Compound	Symmetry	Case	Theory	Nearest-neighbour distance d<sub>NN</sub> of Al (neighbour: S), charge +1 [Å]	Displacement of Al from the lattice site in charge state +1 [Å]
zinc-blende ZnS	F-43m	Al on Zn's site	DFT-r2SCAN	2.27	0.01